With DFT (PBEsol), we obtain for VNb3TaN5 (space group R3m) (at 4 GPa) a cell length a of 3.047 Å, a lattice constant c of 37.23 Å, a mass per unit volume of 9.661 g/cc and an average nearest-neighbor distance of 2.136 Å.